Formula & Space group & Theory & Remark & Formation energy [eV per atom] \\
\hline
ScGeIO6 & P312 & RPA@r2SCAN & - & -1.4 \\
LaRu3B2 & P6/mmm & hybrid DFT (HSE06) & - & -0.5 \\
ZrSnICl5 & P1 & hybrid DFT (HSE06) & - & -1.5 \\
WMoV3 & Cmcm & DFT (PBEsol) & - & -0.1 \\
MoWSi4 & Cmmm & DFT (r2SCAN) & - & -0.4 \\
LiAgZnSiSe4 & I-4 & r2SCAN-L & - & -0.6 \\
scheelite-type VYO4 & - & DFT (PBEsol) & - & -3.1 \\
ordered Ge0.75Sn0.25 & P-3m1 & hybrid DFT (HSE06) & doubtful: it includes the strain energy of another functional's geometry & 0.1 \\